1. 3C-SiC [F-43m], Fe on Si's site, charge -1, 5 unpaired electrons: PBEsol (partly with r2SCAN force constants) + T-matrix (remark: not checked against measurements; the defect's scattering is probably a little low; a weak resonance can come from the cell's size; leaves out scattering by the defect's spin or reorientation) resonant phonon-scattering frequency 6.0 THz